Relaxed structures from a DFT study of the ligand transfer F* + SiCl4 → Cl* + SiFCl3, which hands Cl to a top Al atom (originally bonded to 2 O and 2 F; already with 1 Cl in place of as many F) on fluorinated α-Al2O3(0001), with 10.2 F per nm²

They can include metastable forms and reference structures, such as a clean host or a free molecule. Learned potentials proposed many of the starting structures, and made any amorphous part.

A slab (Al56Cl5F27O70Si), relaxed in r2SCAN+rVV10 with the first 42 atoms held:
159
Lattice="12.5758 0 0 -6.2879 10.891 0 0 0 30" pbc="T T F"
F 8.126 1.446 6.001
F 3.639 3.002 6.001
F -0.848 4.56 6
F 7.23 6.113 6.001
F 2.74 7.672 6
F -1.755 9.225 6
F 6.331 10.783 6
Al 0.031 0.167 7.603
Al 8.114 1.724 7.604
Al 3.624 3.28 7.603
Al -0.867 4.836 7.604
Al 7.217 6.391 7.604
Al 2.726 7.947 7.604
Al -1.766 9.503 7.603
F 8.436 0.029 8.319
F 3.944 1.584 8.319
F -0.547 3.14 8.318
F 7.538 4.697 8.318
F 3.046 6.253 8.318
F -1.445 7.808 8.318
F 6.639 9.364 8.318
O 11.106 0.622 8.385
O 1.325 1.072 8.357
O 6.614 2.178 8.385
O 9.409 2.628 8.357
O 2.123 3.734 8.385
O 4.918 4.184 8.357
O -2.368 5.29 8.385
O 0.427 5.74 8.357
O 5.716 6.846 8.385
O -4.065 7.295 8.357
O 1.225 8.402 8.385
O 4.02 8.852 8.357
O -3.267 9.957 8.384
O -0.472 10.407 8.357
Al 5.508 1.033 9.221
Al 1.017 2.589 9.221
Al 9.102 4.145 9.221
Al 4.61 5.701 9.221
Al 0.118 7.257 9.221
Al -4.372 8.813 9.221
Al 3.712 10.369 9.221
Al 2.662 0.47 9.542
Al 10.747 2.026 9.542
Al 6.255 3.582 9.544
Al 1.764 5.137 9.541
Al -2.728 6.693 9.545
Al 5.359 8.249 9.542
Al 0.866 9.805 9.543
O 4.289 0.109 10.466
O 6.813 0.526 10.487
O 9.609 0.901 10.467
O -0.204 1.665 10.465
O 2.322 2.081 10.483
O 5.118 2.455 10.465
O 7.882 3.224 10.469
O 10.405 3.639 10.489
O 0.626 4.012 10.464
O 3.392 4.778 10.464
O 5.916 5.194 10.491
O 8.711 5.568 10.472
O -1.102 6.334 10.468
O 1.424 6.75 10.486
O 4.223 7.124 10.466
O 6.985 7.887 10.471
O -3.068 8.304 10.489
O -0.273 8.679 10.466
O 2.493 9.446 10.467
O 5.017 9.861 10.486
O -4.762 10.233 10.465
Al 0.015 0.009 11.294
Al 8.098 1.567 11.296
Al 3.606 3.122 11.29
Al -0.883 4.678 11.296
Al 7.201 6.233 11.306
Al 2.712 7.789 11.291
Al -1.783 9.346 11.296
Al 5.375 1.03 11.821
Al 0.881 2.584 11.816
Al 8.968 4.145 11.826
Al 4.482 5.697 11.819
Al -0.014 7.256 11.819
Al -4.506 8.807 11.823
Al 3.579 10.366 11.82
O 11.151 0.516 12.627
O 1.099 0.93 12.642
O 3.86 1.692 12.646
O 6.66 2.072 12.627
O 9.185 2.487 12.65
O -0.627 3.253 12.648
O 2.169 3.624 12.616
O 4.696 4.04 12.647
O -2.322 5.187 12.637
O 0.202 5.598 12.645
O 2.971 6.364 12.642
O 5.766 6.738 12.639
O 1.273 8.296 12.624
O 3.799 8.71 12.647
O 6.557 9.473 12.649
O -3.218 9.847 12.628
O -0.695 10.264 12.646
O 8.355 0.141 12.65
O 7.457 4.809 12.665
O 8.29 7.152 12.662
O -1.525 7.918 12.656
Al 2.723 0.566 13.58
Al 10.813 2.128 13.577
Al 6.315 3.681 13.587
Al 1.832 5.236 13.562
Al -2.658 6.796 13.589
Al 5.425 8.35 13.584
Al 0.931 9.906 13.577
Al 12.457 0.008 13.886
Al 7.963 1.563 13.889
Al 3.472 3.109 13.879
Al -1.013 4.676 13.894
Al 7.07 6.229 13.911
Al 2.583 7.789 13.881
Al -1.914 9.343 13.892
O 6.853 0.422 14.73
O 2.363 1.976 14.727
O 10.453 3.534 14.729
O 3.158 4.625 14.738
O 5.946 5.092 14.748
O 1.481 6.64 14.713
O -3.021 8.202 14.745
O 5.062 9.759 14.734
F 9.529 1.016 14.804
O -0.424 1.523 14.759
F 5.041 2.565 14.791
O 7.656 3.078 14.763
F 0.548 4.124 14.802
F 8.631 5.668 14.842
O -1.311 6.194 14.773
F 4.147 7.238 14.802
O 6.769 7.753 14.775
F -0.346 8.795 14.799
O 2.272 9.302 14.757
F -4.833 10.355 14.772
O -2.217 10.861 14.757
Al 5.359 0.868 15.536
Al 0.867 2.43 15.516
Al 8.956 3.965 15.528
Al 4.43 5.534 15.506
Al -0.005 7.104 15.504
Al -4.517 8.667 15.531
Al 3.56 10.212 15.515
F 0.855 2.7 17.121
F 4.271 5.757 17.111
F 0.112 7.418 17.098
F -4.53 9.119 17.098
F 3.544 10.484 17.119
F 8.993 4.092 17.152
Cl 5.342 1.177 17.572
Cl 6.917 6.314 18.062
Cl -2.414 6.935 18.346
Si 8.45 6.594 19.371
Cl 8.652 4.943 20.507
Cl -4.546 8.188 20.53

A slab (Al56Cl5F27O70Si), relaxed in r2SCAN+rVV10 with the first 42 atoms held:
159
Lattice="12.5758 0 0 -6.2879 10.891 0 0 0 30" pbc="T T F"
F 8.126 1.446 6.001
F 3.639 3.002 6.001
F -0.848 4.56 6
F 7.23 6.113 6.001
F 2.74 7.672 6
F -1.755 9.225 6
F 6.331 10.783 6
Al 0.031 0.167 7.603
Al 8.114 1.724 7.604
Al 3.624 3.28 7.603
Al -0.867 4.836 7.604
Al 7.217 6.391 7.604
Al 2.726 7.947 7.604
Al -1.766 9.503 7.603
F 8.436 0.029 8.319
F 3.944 1.584 8.319
F -0.547 3.14 8.318
F 7.538 4.697 8.318
F 3.046 6.253 8.318
F -1.445 7.808 8.318
F 6.639 9.364 8.318
O 11.106 0.622 8.385
O 1.325 1.072 8.357
O 6.614 2.178 8.385
O 9.409 2.628 8.357
O 2.123 3.734 8.385
O 4.918 4.184 8.357
O -2.368 5.29 8.385
O 0.427 5.74 8.357
O 5.716 6.846 8.385
O -4.065 7.295 8.357
O 1.225 8.402 8.385
O 4.02 8.852 8.357
O -3.267 9.957 8.384
O -0.472 10.407 8.357
Al 5.508 1.033 9.221
Al 1.017 2.589 9.221
Al 9.102 4.145 9.221
Al 4.61 5.701 9.221
Al 0.118 7.257 9.221
Al -4.372 8.813 9.221
Al 3.712 10.369 9.221
Al 2.662 0.47 9.543
Al 10.748 2.025 9.541
Al 6.255 3.581 9.545
Al 1.765 5.137 9.543
Al -2.727 6.693 9.543
Al 5.357 8.25 9.542
Al 0.865 9.805 9.542
O 4.288 0.112 10.467
O 6.812 0.527 10.488
O 9.61 0.901 10.465
O -0.202 1.667 10.466
O 2.322 2.083 10.49
O 5.118 2.456 10.47
O 7.882 3.222 10.468
O 10.407 3.638 10.486
O 0.629 4.012 10.467
O 3.392 4.775 10.471
O 5.915 5.192 10.489
O 8.71 5.567 10.467
O -1.1 6.333 10.467
O 1.424 6.749 10.486
O 4.221 7.122 10.465
O 6.984 7.889 10.467
O -3.068 8.305 10.487
O -0.272 8.679 10.465
O 2.491 9.446 10.464
O 5.017 9.861 10.485
O -4.763 10.235 10.466
Al 0.014 0.01 11.294
Al 8.099 1.566 11.295
Al 3.608 3.12 11.304
Al -0.883 4.676 11.294
Al 7.199 6.234 11.297
Al 2.71 7.79 11.291
Al -1.783 9.346 11.294
Al 5.376 1.032 11.824
Al 0.888 2.586 11.821
Al 8.968 4.143 11.82
Al 4.477 5.696 11.822
Al -0.015 7.253 11.82
Al -4.507 8.809 11.821
Al 3.578 10.366 11.817
O 8.356 0.141 12.647
O 11.153 0.514 12.623
O 1.104 0.929 12.649
O 6.661 2.075 12.632
O 9.186 2.486 12.648
O -0.624 3.251 12.647
O 2.174 3.626 12.638
O -2.321 5.183 12.626
O 0.205 5.597 12.648
O 2.964 6.362 12.646
O 5.764 6.736 12.627
O 8.288 7.152 12.649
O -1.526 7.918 12.649
O 1.27 8.295 12.624
O 3.794 8.711 12.639
O -3.221 9.849 12.627
O -0.696 10.263 12.645
O 3.865 1.698 12.658
O 4.697 4.041 12.662
O 7.457 4.806 12.657
O 6.557 9.473 12.65
Al 2.727 0.57 13.582
Al 10.813 2.125 13.572
Al 6.323 3.682 13.589
Al 1.833 5.239 13.582
Al -2.661 6.794 13.579
Al 5.416 8.347 13.58
Al 0.93 9.907 13.574
Al 12.457 0.002 13.887
Al 7.967 1.563 13.89
Al 3.481 3.116 13.908
Al -1.014 4.676 13.885
Al 7.068 6.231 13.892
Al 2.574 7.789 13.881
Al -1.915 9.339 13.888
O 6.855 0.422 14.721
O 2.362 1.978 14.744
O 10.457 3.531 14.724
O 5.959 5.09 14.747
O 1.471 6.647 14.732
O -3.024 8.2 14.732
O 5.058 9.758 14.731
F 9.53 1.013 14.802
O -0.429 1.518 14.752
F 5.038 2.55 14.841
O 7.665 3.079 14.77
F 0.553 4.127 14.8
O 3.177 4.638 14.775
F 8.635 5.68 14.804
O -1.32 6.19 14.759
F 4.152 7.252 14.755
O 6.762 7.746 14.761
F -0.35 8.789 14.804
O 2.269 9.303 14.756
F -4.842 10.346 14.807
O -2.223 10.857 14.752
Al 5.364 0.837 15.545
Al 0.853 2.43 15.51
Al 8.964 3.988 15.511
Al 4.46 5.568 15.518
Al -0.029 7.095 15.519
Al -4.522 8.65 15.519
Al 3.559 10.208 15.516
F 0.766 2.706 17.112
F 9.008 4.28 17.112
F 4.418 6.063 17.071
F -0.044 7.352 17.125
F -4.534 8.91 17.126
F 3.539 10.479 17.121
Cl 5.404 0.893 17.6
Cl 3.187 3.607 18.553
Cl 6.458 4.245 18.627
Si 4.741 4.224 19.706
Cl 4.362 6.064 20.434
Cl 4.958 2.913 21.229

A slab (Al56Cl5F27O70Si), relaxed in r2SCAN+rVV10 with the first 42 atoms held:
159
Lattice="12.5758 0 0 -6.2879 10.891 0 0 0 30" pbc="T T F"
F 8.126 1.446 6.001
F 3.639 3.002 6.001
F -0.848 4.56 6
F 7.23 6.113 6.001
F 2.74 7.672 6
F -1.755 9.225 6
F 6.331 10.783 6
Al 0.031 0.167 7.603
Al 8.114 1.724 7.604
Al 3.624 3.28 7.603
Al -0.867 4.836 7.604
Al 7.217 6.391 7.604
Al 2.726 7.947 7.604
Al -1.766 9.503 7.603
F 8.436 0.029 8.319
F 3.944 1.584 8.319
F -0.547 3.14 8.318
F 7.538 4.697 8.318
F 3.046 6.253 8.318
F -1.445 7.808 8.318
F 6.639 9.364 8.318
O 11.106 0.622 8.385
O 1.325 1.072 8.357
O 6.614 2.178 8.385
O 9.409 2.628 8.357
O 2.123 3.734 8.385
O 4.918 4.184 8.357
O -2.368 5.29 8.385
O 0.427 5.74 8.357
O 5.716 6.846 8.385
O -4.065 7.295 8.357
O 1.225 8.402 8.385
O 4.02 8.852 8.357
O -3.267 9.957 8.384
O -0.472 10.407 8.357
Al 5.508 1.033 9.221
Al 1.017 2.589 9.221
Al 9.102 4.145 9.221
Al 4.61 5.701 9.221
Al 0.118 7.257 9.221
Al -4.372 8.813 9.221
Al 3.712 10.369 9.221
Al 2.662 0.47 9.543
Al 10.749 2.026 9.542
Al 6.255 3.582 9.544
Al 1.765 5.137 9.544
Al -2.729 6.692 9.544
Al 5.358 8.249 9.542
Al 0.866 9.805 9.54
O 4.287 0.112 10.466
O 6.812 0.527 10.486
O 9.612 0.902 10.465
O -0.201 1.667 10.469
O 2.321 2.083 10.492
O 5.119 2.457 10.47
O 7.883 3.222 10.468
O 10.407 3.637 10.488
O 0.629 4.012 10.47
O 3.393 4.773 10.472
O 5.915 5.19 10.49
O 8.709 5.566 10.47
O -1.101 6.331 10.469
O 1.422 6.75 10.484
O 4.222 7.122 10.463
O 6.983 7.89 10.468
O -3.068 8.304 10.486
O -0.272 8.679 10.464
O 2.491 9.448 10.459
O 5.018 9.864 10.484
O -4.764 10.235 10.467
Al 0.015 0.01 11.298
Al 8.1 1.566 11.291
Al 3.609 3.119 11.305
Al -0.883 4.676 11.296
Al 7.196 6.234 11.302
Al 2.711 7.792 11.287
Al -1.784 9.346 11.289
Al 5.377 1.032 11.822
Al 0.889 2.588 11.824
Al 8.966 4.143 11.821
Al 4.476 5.696 11.825
Al -0.014 7.252 11.817
Al -4.512 8.807 11.823
Al 3.583 10.368 11.814
O 8.36 0.142 12.639
O 11.156 0.518 12.629
O 6.663 2.075 12.629
O 2.174 3.629 12.644
O -2.321 5.179 12.63
O 2.954 6.363 12.629
O 5.77 6.729 12.623
O 8.288 7.15 12.649
O -1.526 7.916 12.648
O 1.269 8.295 12.622
O 3.792 8.719 12.627
O -3.224 9.849 12.622
O -0.697 10.262 12.64
O 1.104 0.93 12.653
O 3.868 1.701 12.655
O 9.189 2.488 12.651
O -0.623 3.251 12.657
O 4.699 4.04 12.67
O 7.457 4.803 12.665
O 0.205 5.597 12.652
O 6.554 9.471 12.656
Al 2.73 0.575 13.574
Al 10.814 2.124 13.582
Al 6.324 3.681 13.593
Al 1.839 5.247 13.58
Al -2.666 6.791 13.574
Al 5.405 8.337 13.592
Al 0.937 9.904 13.56
Al 12.458 0 13.892
Al 7.972 1.562 13.881
Al 3.486 3.129 13.911
Al -1.013 4.673 13.89
Al 7.057 6.226 13.901
Al 2.586 7.788 13.878
Al -1.92 9.335 13.877
O 6.866 0.415 14.704
O 2.374 1.981 14.74
O 10.456 3.532 14.74
O 1.47 6.654 14.733
F 4.164 7.253 14.676
O -3.022 8.196 14.73
O 5.058 9.76 14.738
O -2.229 10.85 14.745
F 9.535 1.013 14.797
O -0.42 1.52 14.767
F 5.046 2.513 14.846
O 7.662 3.07 14.771
F 0.549 4.125 14.822
O 3.182 4.662 14.776
O 5.958 5.081 14.771
F 8.633 5.678 14.81
O -1.324 6.188 14.758
O 6.766 7.746 14.761
F -0.352 8.797 14.799
O 2.27 9.301 14.753
F -4.841 10.347 14.813
Al 5.376 0.793 15.533
Al 0.871 2.43 15.512
Al 8.953 3.987 15.513
Al -0.037 7.109 15.499
Al -4.52 8.649 15.515
Al 3.557 10.203 15.517
Al 4.474 5.531 15.616
F 4.489 6.485 16.968
F 0.9 2.678 17.127
F 8.923 4.262 17.121
F -0.093 7.36 17.111
F -4.52 8.9 17.125
F 3.527 10.509 17.118
Cl 4.409 3.695 17.456
Cl 5.494 0.593 17.588
Cl 1.84 5.585 18.461
Si 3.413 4.522 19.105
Cl 4.725 5.644 20.12
Cl 2.833 2.928 20.178

A slab (Al56Cl2F26O70), relaxed in r2SCAN+rVV10 with the first 42 atoms held:
154
Lattice="12.5758 0 0 -6.2879 10.891 0 0 0 30" pbc="T T F"
F 8.126 1.446 6.001
F 3.639 3.002 6.001
F -0.848 4.56 6
F 7.23 6.113 6.001
F 2.74 7.672 6
F -1.755 9.225 6
F 6.331 10.783 6
Al 0.031 0.167 7.603
Al 8.114 1.724 7.604
Al 3.624 3.28 7.603
Al -0.867 4.836 7.604
Al 7.217 6.391 7.604
Al 2.726 7.947 7.604
Al -1.766 9.503 7.603
F 8.436 0.029 8.319
F 3.944 1.584 8.319
F -0.547 3.14 8.318
F 7.538 4.697 8.318
F 3.046 6.253 8.318
F -1.445 7.808 8.318
F 6.639 9.364 8.318
O 11.106 0.622 8.385
O 1.325 1.072 8.357
O 6.614 2.178 8.385
O 9.409 2.628 8.357
O 2.123 3.734 8.385
O 4.918 4.184 8.357
O -2.368 5.29 8.385
O 0.427 5.74 8.357
O 5.716 6.846 8.385
O -4.065 7.295 8.357
O 1.225 8.402 8.385
O 4.02 8.852 8.357
O -3.267 9.957 8.384
O -0.472 10.407 8.357
Al 5.508 1.033 9.221
Al 1.017 2.589 9.221
Al 9.102 4.145 9.221
Al 4.61 5.701 9.221
Al 0.118 7.257 9.221
Al -4.372 8.813 9.221
Al 3.712 10.369 9.221
Al 2.663 0.472 9.546
Al 6.245 3.575 9.55
Al 1.773 5.138 9.539
Al -2.721 6.697 9.54
Al 5.351 8.257 9.539
Al 0.866 9.805 9.543
Al 10.745 2.016 9.554
O -0.275 8.665 10.448
O 4.283 0.109 10.454
O 6.812 0.52 10.483
O 9.597 0.928 10.506
O -0.205 1.668 10.469
O 2.323 2.082 10.492
O 5.12 2.451 10.473
O 7.884 3.211 10.487
O 10.402 3.652 10.502
O 0.644 4.006 10.46
O 3.4 4.777 10.459
O 5.947 5.19 10.498
O 8.697 5.567 10.478
O -1.113 6.301 10.482
O 1.424 6.739 10.478
O 4.227 7.121 10.465
O 6.978 7.908 10.455
O -3.076 8.302 10.475
O 2.498 9.457 10.463
O 5.016 9.874 10.486
O -4.763 10.237 10.466
Al 0.019 0.013 11.303
Al 3.61 3.122 11.322
Al -0.833 4.647 11.306
Al 7.185 6.293 11.284
Al 2.708 7.789 11.295
Al -1.782 9.342 11.271
Al 8.054 1.547 11.358
Al 8.971 4.148 11.712
Al 5.353 1.017 11.838
Al 0.914 2.569 11.838
Al 4.473 5.688 11.824
Al -0.016 7.246 11.82
Al -4.502 8.823 11.828
Al 3.577 10.371 11.837
O 11.152 0.525 12.642
O -0.605 3.255 12.644
O 2.178 3.625 12.644
O 4.697 4.052 12.621
O 0.188 5.589 12.649
O 2.971 6.355 12.649
O 5.789 6.714 12.612
O 8.271 7.134 12.634
O -1.566 7.896 12.578
O 1.306 8.282 12.568
O 3.814 8.706 12.636
O 6.557 9.47 12.65
O -3.22 9.853 12.625
O -0.703 10.251 12.605
O 8.349 0.153 12.685
O 1.108 0.918 12.66
O 3.854 1.682 12.658
O 6.659 2.019 12.654
O -2.416 5.132 12.748
O 9.197 2.603 12.771
O 7.566 4.695 12.833
Al 2.773 0.555 13.642
Al 10.874 2.118 13.615
Al 1.84 5.245 13.614
Al -2.645 6.812 13.592
Al 5.416 8.353 13.59
Al 0.913 9.835 13.57
Al 6.207 3.61 13.691
Al -1.905 9.311 13.842
Al 12.479 0.001 13.897
Al 3.481 3.102 13.936
Al 7.046 6.239 13.916
Al 2.58 7.767 13.887
Al 7.837 1.448 14.029
Al -0.95 4.705 13.951
Al 8.911 3.995 14.299
F -0.285 8.698 14.506
F 5.023 2.696 14.719
O 5.943 5.119 14.749
O -1.303 6.246 14.746
O 1.452 6.672 14.725
O -3.033 8.194 14.701
O 2.298 9.282 14.736
O 5.07 9.763 14.735
O 6.812 0.262 14.818
F 9.505 0.993 14.83
O -0.4 1.511 14.781
O 2.368 1.956 14.756
O 7.599 3.009 14.814
O 10.517 3.534 14.751
F 0.579 4.112 14.821
O 3.159 4.644 14.773
F 8.631 5.696 14.848
F 4.162 7.235 14.784
O 6.767 7.763 14.76
F -4.831 10.342 14.814
O -2.196 10.759 14.816
Al 4.446 5.533 15.55
Al -4.505 8.656 15.516
Al 3.562 10.195 15.519
Al 0.886 2.415 15.563
Al -0.018 7.049 15.708
Al 5.44 0.137 15.957
F 4.434 5.868 17.141
F 0.158 6.159 17.083
F -4.494 8.895 17.126
Cl -0.551 9.037 17.083
F 3.522 10.405 17.133
F 0.861 2.615 17.173
Cl 5.241 1.534 17.485

A slab (Al56Cl5F27O70Si), relaxed in r2SCAN+rVV10 with the first 42 atoms held:
159
Lattice="12.5758 0 0 -6.2879 10.891 0 0 0 30" pbc="T T F"
F 8.126 1.446 6.001
F 3.639 3.002 6.001
F -0.848 4.56 6
F 7.23 6.113 6.001
F 2.74 7.672 6
F -1.755 9.225 6
F 6.331 10.783 6
Al 0.031 0.167 7.603
Al 8.114 1.724 7.604
Al 3.624 3.28 7.603
Al -0.867 4.836 7.604
Al 7.217 6.391 7.604
Al 2.726 7.947 7.604
Al -1.766 9.503 7.603
F 8.436 0.029 8.319
F 3.944 1.584 8.319
F -0.547 3.14 8.318
F 7.538 4.697 8.318
F 3.046 6.253 8.318
F -1.445 7.808 8.318
F 6.639 9.364 8.318
O 11.106 0.622 8.385
O 1.325 1.072 8.357
O 6.614 2.178 8.385
O 9.409 2.628 8.357
O 2.123 3.734 8.385
O 4.918 4.184 8.357
O -2.368 5.29 8.385
O 0.427 5.74 8.357
O 5.716 6.846 8.385
O -4.065 7.295 8.357
O 1.225 8.402 8.385
O 4.02 8.852 8.357
O -3.267 9.957 8.384
O -0.472 10.407 8.357
Al 5.508 1.033 9.221
Al 1.017 2.589 9.221
Al 9.102 4.145 9.221
Al 4.61 5.701 9.221
Al 0.118 7.257 9.221
Al -4.372 8.813 9.221
Al 3.712 10.369 9.221
Al 2.662 0.47 9.542
Al 10.747 2.026 9.544
Al 6.256 3.582 9.542
Al 1.763 5.137 9.544
Al -2.726 6.693 9.544
Al 5.357 8.249 9.544
Al 0.867 9.805 9.543
O 4.288 0.11 10.463
O 6.814 0.526 10.485
O 9.61 0.9 10.467
O -0.204 1.666 10.468
O 2.321 2.082 10.486
O 5.119 2.456 10.464
O 7.883 3.223 10.466
O 10.407 3.638 10.49
O 0.626 4.012 10.468
O 3.391 4.778 10.467
O 5.915 5.194 10.488
O 8.713 5.568 10.468
O -1.1 6.332 10.47
O 1.424 6.748 10.489
O 4.219 7.123 10.469
O 6.983 7.889 10.469
O -3.068 8.305 10.485
O -0.27 8.678 10.465
O 2.493 9.445 10.468
O 5.016 9.861 10.489
O -4.764 10.235 10.466
Al 0.014 0.01 11.296
Al 8.099 1.567 11.294
Al 3.608 3.121 11.292
Al -0.883 4.677 11.303
Al 7.201 6.233 11.296
Al 2.708 7.789 11.299
Al -1.781 9.345 11.291
Al 5.377 1.03 11.817
Al 0.884 2.587 11.821
Al 8.971 4.143 11.822
Al 4.477 5.699 11.821
Al -0.014 7.252 11.822
Al -4.507 8.809 11.82
Al 3.578 10.365 11.822
O 11.151 0.516 12.631
O 1.1 0.929 12.647
O 3.865 1.696 12.641
O 6.662 2.071 12.621
O 9.187 2.484 12.647
O 2.17 3.629 12.626
O 4.696 4.042 12.647
O -2.32 5.183 12.636
O 5.763 6.739 12.631
O 8.288 7.154 12.65
O -1.529 7.919 12.642
O 1.275 8.291 12.628
O -3.221 9.851 12.625
O -0.696 10.266 12.639
O 8.354 0.137 12.652
O -0.626 3.253 12.658
O 7.458 4.808 12.651
O 0.205 5.596 12.656
O 2.967 6.362 12.657
O 3.798 8.708 12.653
O 6.559 9.475 12.653
Al 2.732 0.571 13.57
Al 10.81 2.128 13.58
Al 6.32 3.68 13.576
Al 1.83 5.237 13.582
Al -2.658 6.797 13.579
Al 5.422 8.35 13.582
Al 0.926 9.901 13.581
Al 12.458 0.007 13.891
Al 7.963 1.558 13.886
Al 3.479 3.117 13.883
Al -1.014 4.677 13.907
Al 7.069 6.23 13.89
Al 2.576 7.784 13.896
Al -1.912 9.344 13.882
O 6.852 0.422 14.73
O 2.372 1.974 14.717
O 10.442 3.534 14.735
O 5.961 5.088 14.734
O 1.465 6.642 14.742
O -3.021 8.205 14.73
O 5.061 9.757 14.736
F 9.529 1.015 14.805
O -0.426 1.523 14.765
F 5.044 2.564 14.79
O 7.656 3.075 14.753
F 0.552 4.112 14.821
O 3.169 4.629 14.761
F 8.636 5.683 14.806
O -1.314 6.204 14.765
F 4.142 7.231 14.817
O 6.763 7.746 14.764
F -0.338 8.797 14.758
O 2.273 9.303 14.762
F -4.842 10.349 14.808
O -2.217 10.859 14.753
Al 5.358 0.865 15.534
Al 0.879 2.416 15.511
Al 8.94 3.985 15.51
Al 4.461 5.53 15.52
Al -0.027 7.105 15.547
Al -4.52 8.656 15.515
Al 3.561 10.214 15.515
F 0.97 2.565 17.132
F 8.838 4.249 17.116
F 4.442 5.761 17.132
F -4.531 8.912 17.123
F 3.551 10.485 17.122
F -0.896 4.624 17.254
Cl -0.001 7.663 17.537
Cl 5.336 1.175 17.572
Si -1.044 4.243 18.799
Cl 10.844 2.353 18.874
Cl -2.333 5.533 19.643
Cl 0.763 4.429 19.659

A slab (Al56Cl5F27O70Si), relaxed in r2SCAN+rVV10 with the first 42 atoms held:
159
Lattice="12.5758 0 0 -6.2879 10.891 0 0 0 30" pbc="T T F"
F 8.126 1.446 6.001
F 3.639 3.002 6.001
F -0.848 4.56 6
F 7.23 6.113 6.001
F 2.74 7.672 6
F -1.755 9.225 6
F 6.331 10.783 6
Al 0.031 0.167 7.603
Al 8.114 1.724 7.604
Al 3.624 3.28 7.603
Al -0.867 4.836 7.604
Al 7.217 6.391 7.604
Al 2.726 7.947 7.604
Al -1.766 9.503 7.603
F 8.436 0.029 8.319
F 3.944 1.584 8.319
F -0.547 3.14 8.318
F 7.538 4.697 8.318
F 3.046 6.253 8.318
F -1.445 7.808 8.318
F 6.639 9.364 8.318
O 11.106 0.622 8.385
O 1.325 1.072 8.357
O 6.614 2.178 8.385
O 9.409 2.628 8.357
O 2.123 3.734 8.385
O 4.918 4.184 8.357
O -2.368 5.29 8.385
O 0.427 5.74 8.357
O 5.716 6.846 8.385
O -4.065 7.295 8.357
O 1.225 8.402 8.385
O 4.02 8.852 8.357
O -3.267 9.957 8.384
O -0.472 10.407 8.357
Al 5.508 1.033 9.221
Al 1.017 2.589 9.221
Al 9.102 4.145 9.221
Al 4.61 5.701 9.221
Al 0.118 7.257 9.221
Al -4.372 8.813 9.221
Al 3.712 10.369 9.221
Al 2.662 0.47 9.542
Al 10.747 2.026 9.542
Al 6.256 3.582 9.543
Al 1.764 5.138 9.543
Al -2.727 6.693 9.543
Al 5.357 8.249 9.543
Al 0.866 9.805 9.542
O 4.287 0.112 10.464
O 6.813 0.526 10.485
O 9.61 0.9 10.466
O -0.203 1.667 10.467
O 2.321 2.083 10.489
O 5.118 2.457 10.467
O 7.883 3.223 10.467
O 10.407 3.638 10.488
O 0.627 4.012 10.467
O 3.39 4.778 10.47
O 5.915 5.193 10.489
O 8.712 5.568 10.468
O -1.1 6.332 10.469
O 1.424 6.748 10.488
O 4.219 7.123 10.469
O 6.984 7.889 10.469
O -3.068 8.305 10.486
O -0.271 8.678 10.464
O 2.493 9.445 10.467
O 5.017 9.86 10.487
O -4.763 10.235 10.466
Al 0.014 0.011 11.294
Al 8.099 1.565 11.293
Al 3.607 3.123 11.297
Al -0.883 4.677 11.298
Al 7.201 6.233 11.297
Al 2.708 7.79 11.298
Al -1.781 9.346 11.291
Al 5.374 1.032 11.819
Al 0.886 2.588 11.821
Al 8.97 4.142 11.821
Al 4.476 5.699 11.824
Al -0.014 7.253 11.821
Al -4.505 8.809 11.821
Al 3.578 10.364 11.82
O 8.354 0.138 12.648
O 11.152 0.513 12.625
O 1.102 0.93 12.648
O 6.662 2.073 12.624
O 9.187 2.485 12.647
O 2.169 3.628 12.634
O -2.32 5.182 12.632
O 5.763 6.738 12.632
O -1.529 7.918 12.643
O 1.276 8.293 12.623
O -3.222 9.852 12.626
O -0.698 10.267 12.637
O 3.863 1.697 12.651
O -0.625 3.252 12.652
O 4.696 4.041 12.65
O 7.46 4.807 12.652
O 0.206 5.597 12.655
O 2.965 6.363 12.66
O 8.289 7.152 12.651
O 3.798 8.708 12.651
O 6.559 9.474 12.652
Al 2.728 0.572 13.579
Al 10.812 2.126 13.575
Al 6.322 3.681 13.578
Al 1.829 5.24 13.592
Al -2.658 6.794 13.58
Al 5.423 8.349 13.581
Al 0.925 9.902 13.576
Al 12.457 0.004 13.886
Al 7.965 1.56 13.886
Al 3.477 3.118 13.893
Al -1.013 4.674 13.895
Al 7.072 6.229 13.892
Al 2.574 7.788 13.894
Al -1.913 9.344 13.881
O 6.854 0.422 14.723
O 2.366 1.979 14.737
O 10.453 3.532 14.734
O 5.962 5.087 14.732
O 1.457 6.656 14.743
O -3.019 8.203 14.73
F -0.333 8.801 14.746
O 5.061 9.756 14.735
F 9.53 1.014 14.8
O -0.429 1.519 14.752
F 5.041 2.561 14.806
O 7.661 3.076 14.759
F 0.548 4.114 14.822
O 3.174 4.636 14.763
F 8.636 5.677 14.813
O -1.315 6.191 14.765
F 4.14 7.235 14.815
O 6.766 7.746 14.764
O 2.272 9.305 14.761
F -4.84 10.35 14.804
O -2.217 10.859 14.757
Al 5.364 0.859 15.535
Al 0.861 2.416 15.517
Al 8.953 3.977 15.519
Al 4.465 5.541 15.517
Al -0.04 7.11 15.543
Al -4.517 8.656 15.515
Al 3.561 10.215 15.514
F 0.801 2.558 17.139
F 8.944 4.22 17.129
F 4.507 5.806 17.126
F -4.53 8.926 17.12
F 3.539 10.497 17.118
F 1.704 5.192 17.303
Cl -0.262 7.674 17.52
Cl 5.396 1.116 17.579
Si 1.886 4.986 18.873
Cl 3.197 3.485 19.143
Cl 0.085 4.543 19.646
Cl 2.591 6.702 19.648
